crystal & space group & method & shear modulus of elasticity [GPa] & Young's modulus of elasticity [GPa] & Poisson ratio (ν) & density [g/cm3] & bulk modulus B [GPa] & A$_{U}$ \\
\hline
Y$_{4}$PtBi & #11 & r²SCAN & 25.6 & 67.0 & 0.31 & 7.39 & 55.5 & 1.5 \\
Ca$_{3}$ZnGa$_{2}$ & #65 & r²SCAN & 26.4 & 65.0 & 0.23 & 3.70 & 40.5 & 2.0 \\
Zr$_{2}$TaTe$_{6}$ & #12 & r2SCAN+rVV10 & 21.6 & 52.2 & 0.21 & 7.05 & 27.6 & 1.3 \\
double perovskite Y$_{2}$NiMnO$_{6}$ & - & r2SCAN+U & 92.9 & 240 & 0.29 & 5.93 & 194 & 0.14 \\
CrV$_{2}$Se$_{6}$ & #12 & r2SCAN+rVV10 & 19.8 & 50.5 & 0.28 & 5.56 & 32.8 & 3.5 \\
Ba$_{2}$AgBi & #225 & r2SCAN+rVV10 & 18.0 & 45.4 & 0.26 & 6.76 & 31.2 & 0.03 \\
Rb$_{3}$N$_{2}$F$_{9}$ & #150 & r2SCAN+rVV10 & 2.8 & 7.6 & 0.34 & 2.64 & 8.0 & 2.4 \\
Y$_{2}$ScN$_{3}$ & #71 & r²SCAN & 135 & 324 & 0.20 & 5.39 & 180 & 0.01 \\
Ta$_{5}$Ru$_{4}$Rh & #123 & r²SCAN & 85.8 & 232 & 0.35 & 14.8 & 259 & 0.24 \\
Sc$_{7}$Rh$_{2}$S$_{2}$ & #44 & r²SCAN & 44.2 & 115 & 0.29 & 4.58 & 92.2 & 0.24 \\
Ba$_{6}$HfO$_{8}$ & #225 & r²SCAN & 41.7 & 107 & 0.28 & 6.03 & 80.5 & 0.00 \\
Cs2LiMnO4 & Cmc21 & r2SCAN+U & 12.6 & 33.6 & 0.33 & 4.39 & 32.5 & 1.7 \\
LuP3O9 (lutetium metaphosphate) & Cc, no. 9 & r²SCAN & 31.8 & 75.1 & 0.18 & 3.69 & 37.4 & 0.71 \\
Ag$_{5}$Al$_{6}$ & #12 & r²SCAN & 40.8 & 108 & 0.32 & 6.44 & 102 & 0.15 \\
SrNiZr2N4 & Cmcm & r²SCAN & 102 & 255 & 0.26 & 6.16 & 174 & 0.19 \\
Ba$_{2}$AgAu$_{2}$ & #12 & r²SCAN & 14.7 & 38.5 & 0.31 & 8.30 & 32.7 & 0.26 \\